| crystal | space group | case | method | volume [Å³ per atom] |
|---|---|---|---|---|
| Ba2Sn | I4/mmm | - | GGA-PBEsol | 42.9 |
| In2AsN | P4/mmm, No. 123 | at 2 GPa | r²SCAN | 17.8 |